DFT results

[HSE06 on r²SCAN geometries] a-GaZnO (Ga:Zn = 1:5), Zn atom (neighbours O at 1.90, 2.01 and 2.17 Å; H at 1.63 Å; nearest metal Zn at 2.62 Å; 1.63 Å from the defect) at an O vacancy holding two H (charge 0; as two H on metals; the missing O was bonded to 1 Ga and 3 Zn; nearest metals Ga at 1.6 Å, Zn at 2.1 Å, Zn at 2.2 Å, Zn at 3.0 Å and Zn at 3.5 Å) (remark: such values missed their lab check; a learned potential made the glass; includes a lasting rearrangement of the glass): ⁶⁷Zn C_Q = 39.7 MHz, η (EFG) = 0.76